DFT results

Within an optimally tuned hybrid (PBE-based), Ga4Al2O9 in C2/m is found to have a tuned short-range Fock exchange fraction α of 32.2 % and a spread Ω of the Wannier function used in the optimal tuning of 0.93 Å².